compound; symmetry; functional; remark; result
Cs4RhO4; C2/m; r²SCAN; doubtful; hole mass (harmonic mean over directions) 2.731 m_e
AgTeI; C2/m; GGA-PBEsol; doubtful; hole mass (harmonic mean over directions) 1.028 m_e
ScCuOS; R-3m; r²SCAN; -; hole mass (harmonic mean over directions) 0.862 m_e
Sr2CaP4; Fdd2, no. 43; GGA-PBEsol; -; hole mass (harmonic mean over directions) 1.129 m_e
SrPb2Te3; P-3m1, no. 164; LDA; -; hole mass (harmonic mean over directions) 0.248 m_e
Ba3As2S8; P-3m1, no. 164; r²SCAN; doubtful; hole mass (harmonic mean over directions) 0.777 m_e
Cr2AsPS8; Cm, no. 8; PBEsol+U+SOC; -; "hole mass (harmonic mean over directions) 0.935 m_e; largest spin moment on one atom 3.210 μB; largest orbital moment on one atom, in size 0.022 μB"
MgHgS2; Cm, no. 8; GGA-PBEsol; -; "hole mass (harmonic mean over directions) 0.388 m_e; shear modulus (Hill average) 16.71 GPa; Young's modulus (Hill average) 45.74 GPa; Poisson's ratio (Hill average) 0.369; longitudinal speed of sound in a polycrystal 3.996 km/s"
RbSr2BiO5; Immm; r2SCAN+D3(BJ); doubtful; hole mass (harmonic mean over directions) 2.596 m_e
In4AlP3Sb2; Imm2; r²SCAN; -; hole mass (harmonic mean over directions) 0.132 m_e
NaLiO2; Cmcm, no. 63; GGA-PBEsol; doubtful; hole mass (harmonic mean over directions) 1.843 m_e
PbSbO2I; Cmcm, no. 63; HISS; doubtful; hole mass (harmonic mean over directions) 0.803 m_e